DFT results

formula; space group; system; experiment; functional; result
Mn₃Ga; P2₁/m; (010) biaxial strain, ε = +1%; unstrained Mn3Ga (tetragonal, I4/mmm): density 7.184 g/cm³ (300 K, from X-ray cell); DFT-PBE; "lattice constant a 5.084 Å; lattice constant b 4.201 Å; lattice constant c 5.368 Å; density 7.709 g/cm³; mean distance to the nearest neighbour 2.495 Å; shortest distance from Ga to its first shell of neighbours 2.542 Å"
Mg5S3SeTe; Imm2; -; -; DFT (LDA); formation energy -1.23 eV/atom